Computed values

- ZrNb4 [R-3m]: PET-OMAD-S (machine-learned potential) elastic constant C44 24.14 GPa, Poisson's ratio (Hill average) 0.454, longitudinal speed of sound in a polycrystal 4.146 km/s, transverse speed of sound in a polycrystal 1.205 km/s, elastic Debye temperature 155.3 K
- Ta5NbRu2 [I4/mmm]: DFT (r2SCAN) density 14.83 g/cm³, mean distance to the nearest neighbour 2.781 Å, lattice constant a 4.532 Å, lattice constant c 13.08 Å, mean distance from Ta to its 8 nearest neighbours 2.800 Å, mean distance from Nb to its 8 nearest neighbours 2.820 Å
- Zr5Zn [P-62m]: DFT (r2SCAN) lowest optical phonon at the zone centre (negative if imaginary) 71.62 cm⁻¹
- NbRu2Al [Fm-3m], +1.5% biaxial strain in the (001) plane: DFT-PBEsol (remark: without LO-TO splitting) highest zone-center phonon 308 cm-1